{"compound": "Si-H scission in the SiGe cluster model SiH(GeH₃)₂-H by H2O, assisted by H₃PO₄, in water", "system": "3 further explicit waters, etchant at 1 mol/L, direct path with no adduct", "method": "r²SCAN-D4/SMD//B3LYP-D4", "remark": "this method missed its lab check", "ΔG‡ at 25 °C (maximum rise in G from the reactants or any prior minimum) [kJ mol⁻¹]": 120.2, "log10(k_Eyring/s⁻¹) per bond at 25 °C with 1 mol/L etchant": -8.3}
{"compound": "Si–Si bond cleavage in the silicon cluster model SiHF₂-SiH₃ by HF₂⁻ in the presence of NH₄⁺ in aqueous solution", "system": "3 further explicit waters, etchant at 1 mol/L, its parts already together, an alternative to the lowest path found, associative path", "method": "LC-ωPBE-D3(BJ)/SMD//B3LYP-D4", "remark": "this method missed its lab check", "ΔG‡ at 25 °C (maximum rise in G from the reactants or any prior minimum) [kJ mol⁻¹]": 82.6}
{"compound": "Y-O bond breaking by HF₂⁻(aq) in Y₂O₃ modeled as an YF₂(H₂O)-OY(OH)₂(H₂O) cluster", "system": "3 further explicit waters, etchant at 1 mol/L, a path on which the metal first binds the new group", "method": "LC-ωPBE-D3(BJ)/SMD//B3LYP-D4", "remark": "this method missed its lab check; another path, with a much lower barrier, may be taken instead; the metal has fewer neighbors than in many solids, so may react far more easily than its film; the metal may hold too few waters; ωB97M-V's barriers on metals are below measured ones; forms with a further bridge, which can be much lower, were left out", "ΔG‡ at 25 °C (maximum rise in G from the reactants or any prior minimum) [kJ mol⁻¹]": 30.3, "log10(k_Eyring/s⁻¹) per bond at 25 °C with 1 mol/L etchant": 7.5}
{"compound": "cleavage of the Si–Si bond in the Si cluster model SiH₂(SiH₃)-SiH₃ by aqueous HF₂⁻", "system": "6 further explicit waters, etchant at 1 mol/L, an alternative to the lowest path found, direct path with no adduct", "method": "LC-ωPBE-D3(BJ)/SMD//B3LYP-D4", "remark": "this method missed its lab check; rough, as a constrained structure stands in for a saddle", "ΔG‡ at 25 °C (maximum rise in G from the reactants or any prior minimum) [kJ mol⁻¹]": 128.3}
{"compound": "Al–N oxidation by Br₂(aq) in AlN modeled as the Al(OH)₂(H₂O)-NH₂ cluster", "system": "3 further explicit waters, etchant at 1 mol/L, multistep oxidation", "method": "r²SCAN-D4/SMD//B3LYP-D4", "remark": "this method missed its lab check; the metal has fewer neighbors than in many solids, so may react far more easily than its film; the metal may hold too few waters; ωB97M-V's barriers on metals are below measured ones", "ΔG‡ at 25 °C (maximum rise in G from the reactants or any prior minimum) [kJ mol⁻¹]": 93.7, "log10(k_Eyring/s⁻¹) per bond at 25 °C with 1 mol/L etchant": -3.6}
{"compound": "neutral Sc–N bond hydrolysis in Sc(OH)F(H₂O)–NHSc(OH)₂(H₂O) (ScN cluster model) in water", "system": "3 further explicit waters, in pure water, hydrolysis", "method": "ωB97M-V/SMD//B3LYP-D4", "remark": "this method missed its lab check; the metal has fewer neighbors than in many solids, so may react far more easily than its film; the metal may hold too few waters; ωB97M-V's barriers on metals are below measured ones; forms with a further bridge, which can be much lower, were left out", "ΔG‡ at 25 °C (maximum rise in G from the reactants or any prior minimum) [kJ mol⁻¹]": 61.5, "base-10 logarithm of the per-bond Eyring rate (s⁻¹) in neat water at 25 °C": 2.0}
{"compound": "aqueous cleavage of the Si-O bond of Si(OH)2F-OH by F⁻ with NH4⁺", "system": "3 further explicit waters, etchant at 1 mol/L, its parts already together, an alternative to the lowest path found, associative path", "method": "r²SCAN-D4/SMD//B3LYP-D4", "remark": "this method missed its lab check", "ΔG‡ at 25 °C (maximum rise in G from the reactants or any prior minimum) [kJ mol⁻¹]": 50.6}
{"compound": "cleavage of the Si–O bond by aqueous F⁻ in the SiH₂(GeH₃)-OH cluster model of SiGe", "system": "3 further explicit waters, etchant at 1 mol/L, associative path", "method": "ωB97M-V/SMD//B3LYP-D4", "remark": "this method missed its lab check; rough, as its top isn't a saddle", "ΔG‡ at 25 °C (maximum rise in G from the reactants or any prior minimum) [kJ mol⁻¹]": 82.8, "log10(k_Eyring/s⁻¹) per bond at 25 °C with 1 mol/L etchant": -1.7, "log10 k_Eyring (second order, per bond, k in L mol⁻¹ s⁻¹, dilute limit, 25 °C)": -1.7}
{"compound": "breaking of the Ti-O bond by HCl(aq) in titanium silicate modeled as the cluster Ti(OSiH₃)₂(OH)-OSiH₃", "system": "3 further explicit waters, etchant at 1 mol/L, its parts already together, a path on which the metal first binds the new group", "method": "ωB97M-V/C-PCM//B3LYP-D4", "remark": "this method missed its lab check; the metal has fewer neighbors than in many solids, so may react far more easily than its film; the metal may hold too few waters; ωB97M-V's barriers on metals are below measured ones; forms with a further bridge, which can be much lower, were left out", "effective activation Gibbs energy at 25 °C (maximum rise above the lowest preceding minimum, reactants and off-path minima included) [kJ mol⁻¹]": 61.6, "lg(k/s⁻¹) per bond from Eyring theory at 25 °C and c(preassociated etchant) = 1 mol/L": 2.0}
{"compound": "the aqueous cleavage of the Si-N bond of Si(NH2)F2-N(SiH3)2 (a cluster model of silicon nitride) by water (helped by NH3)", "system": "3 further explicit waters, etchant at 1 mol/L, associative path", "method": "ωB97M-V/SMD//B3LYP-D4", "remark": "this method missed its lab check; ωB97M-V's Si-N barriers are far below those from measured etch rates", "ΔG‡ at 25 °C (maximum rise in G from the reactants or any prior minimum) [kJ mol⁻¹]": 34.5, "log10(k_Eyring/s⁻¹) per bond at 25 °C with 1 mol/L etchant": 6.7, "log10 k_Eyring (second order, per bond, k in L mol⁻¹ s⁻¹, dilute limit, 25 °C)": 6.7}
{"compound": "the aqueous cleavage of the Mo-N bond of MoO2(OH)-NHMoO2OH (a cluster model of the oxidised surface of a nitride of Mo) by HF with H3O⁺", "system": "3 further explicit waters, etchant at 1 mol/L, its parts already together, a path on which the metal first binds the new group", "method": "r²SCAN-D4/SMD//B3LYP-D4", "remark": "this method missed its lab check; the metal has fewer neighbors than in many solids, so may react far more easily than its film; the metal may hold too few waters; ωB97M-V's barriers on metals are below measured ones; forms with a further bridge, which can be much lower, were left out", "ΔG‡ at 25 °C (maximum rise in G from the reactants or any prior minimum) [kJ mol⁻¹]": 27.2, "lg(k/s⁻¹) per bond from Eyring theory at 25 °C and c(preassociated etchant) = 1 mol/L": 8.0}
{"compound": "the aqueous cleavage of the Si-N bond of Si(CH3)2(NH2)-NHSiH3 (a cluster model of SiCN) by HO2⁻ (keeping its O-O bond)", "system": "3 further explicit waters, etchant at 1 mol/L, an alternative to the lowest path found, associative path", "method": "ωB97M-V/C-PCM//B3LYP-D4", "remark": "this method missed its lab check; ωB97M-V's Si-N barriers are far below those from measured etch rates", "ΔG‡ at 25 °C (maximum rise in G from the reactants or any prior minimum) [kJ mol⁻¹]": 99.4}